{"formula": "monoclinic CaK₄Se₂SnTe₂", "sg": "No. 6", "case": "lattice parameters set to K₄SnPbSe₂Te₂ values", "xc": "revM06", "computed band gap [eV]": 3.2}
{"formula": "tetragonal ordered Mg₀.₂Zn₀.₈Se", "sg": "No. 82", "xc": "DFT-HSE06", "computed band gap [eV]": 2.7}
{"formula": "orthorhombic Ba₃La", "sg": "No. 65", "case": "lattice parameters set to Ba₃Sr values", "xc": "HISS", "computed band gap [eV]": 0.0}
{"formula": "rhombohedral Al₄As₃GaN₂", "sg": "No. 160", "xc": "PBEsol+D3(BJ)", "computed band gap [eV]": 0.0}
{"formula": "hexagonal AcCsO₂", "sg": "No. 194", "xc": "DFT-HSE06", "computed band gap [eV]": 4.2}
{"formula": "tetragonal AgAuCuIn", "sg": "No. 119", "xc": "HISS", "computed band gap [eV]": 0.0}
{"formula": "Pb2GaNbO6", "sg": "I4/m", "xc": "DFT-HSE06", "computed band gap [eV]": 3.7}
{"formula": "Cu3Cd", "sg": "Pm-3m", "xc": "N12-SX", "computed band gap [eV]": 0.0}